DFT results

chalcopyrite MgSiP2 (I-42d), +1% uniaxial strain along [110] / HSE06 hybrid DFT / theoretical band gap Eg 1.95 eV [experimental value: unstrained MgSiP2 (chalcopyrite, I-42d): band gap 2.03 eV]
RbNaZn2Bi2 (P-3m1) / HSE06 hybrid DFT / theoretical band gap Eg 0.00 eV
KNO2 (C2) / DD-r2SCANH / theoretical band gap Eg 7.71 eV
InAlP2 (P3m1), -2.25% uniaxial strain along [0001], other dimensions held / M08-SO / theoretical band gap Eg 4.04 eV [experimental value: Al0.5In0.5P (alloy, F-43m): smallest direct gap 2.61 eV (film, 6e+17 carriers per cm³, p-type cladding layer in laser structure, photoreflectance)]
ordered Ga₀.₄In₀.₄Al₀.₂N (R3̄m, No. 166), at the lattice parameters of Sc₂In₂AlN₅ / HSE06 hybrid DFT / theoretical band gap Eg 1.75 eV
ordered SnTeS₀.₂₅Se₀.₇₅ (Cm, No. 8) / HISS / theoretical band gap Eg 0.00 eV
merenskyite (PdTe₂), -0.75% uniaxial deformation along [0001] / AM05 / theoretical band gap Eg 0.00 eV [experimental value: unstrained PdTe2 (C6, P-3m1): band gap 0 eV (a metal, no gap)]
BaGaBO₃F₂ (P6₃/m, No. 176) / DFT (PBEsol) / theoretical band gap Eg 5.21 eV
BaCu2Al (R-3m), +0.75% uniaxial strain along [0001] / DFT-LDA / theoretical band gap Eg 0.00 eV
WMoGe4 (Cmmm) / DFT-LDA / theoretical band gap Eg 0.00 eV
AuBiS₂ (R3̄m, No. 166), +1.5% (0001) biaxial strain, out-of-plane dimension fixed / GW (G₀W₀@HSE06) / theoretical band gap Eg 1.32 eV
RuPt (R3̄m, No. 166) / DFT-LDA / theoretical band gap Eg 0.00 eV
RbAu2PSe4 (I222) / r2SCAN+rVV10 / theoretical band gap Eg 1.18 eV
Cu₂InBSe₄ (I4̄, No. 82) / HSE06 hybrid DFT / theoretical band gap Eg 1.75 eV
PdAg₅ (Cmmm, No. 65) / DFT (PBEsol) / theoretical band gap Eg 0.00 eV
WMoPtAl (F4̄3m, No. 216) / HSE06 hybrid DFT / theoretical band gap Eg 0.00 eV